Calculated properties

Within MS-PBEl, a sheet of PbFI [P4/nmm] (1 layer) is found to have an IP of 6.63 eV.
Within DFT-r2SCAN, a freestanding sheet of LaOAt is found to have an IP of 6.26 eV.
Within DFT-PBEsol, a tetragonal Li2SrGeS4(100) slab [I-42m] (thickness t = 6.5 Å) is found to have an IP of 6.58 eV.
Within revTPSS, the (11-20) surface of CsTlO2 [R-3m] (3.5 Å film) is found to have an IP of 4.04 eV.
a tetragonal AgCuAl2Se4(100) slab [I-42m] (thickness t = 14.0 Å) was studied in r2SCAN+D3(BJ), where its IP equals 5.69 eV.
Within r2SCAN+D3(BJ)-ATM, a monoclinic YSeO3F(010) slab [P2_1/m] (thickness t = 3.5 Å) is found to have an IP of 6.56 eV.
A (100) slab of orthorhombic VOF (vanadium(III) oxyfluoride) [Pnma] (thickness t = 10.5 Å) was studied in HISS, where its IP equals 7.15 eV.
Within DFT-HSE06, a (11-20) slab of rhombohedral CsAuF6 (cesium hexafluoroaurate) [R-3m] (thickness t = 4.0 Å) is found to have an IP of 10.17 eV.
A (11-20) slab of rhombohedral MgSnF6 (magnesium hexafluorostannate) [R-3] (thickness t = 5.3 Å) was studied in DFT-PBEsol (remark: doubtful: the cells may differ in a second way, such as a distortion that only some of them made, so their differences needn't come from the stated change), where its IP equals 9.89 eV.
Within HISS, a (010) slab of Ge3O4 (thickness t ≈ 12 Å) is found to have an IP of 6.71 eV.
Within DFT-HSE06, an orthorhombic K2Pd3Te4(001) slab [Fmmm] (thickness t = 20.2 Å) is found to have an IP of 3.95 eV.
a trigonal ordered Mg0.25Cd0.75Se0.25Te0.75(11-20) slab [P3m1] (thickness t = 11.3 Å) was studied in DFT-PBEsol, where its IP equals 5.50 eV.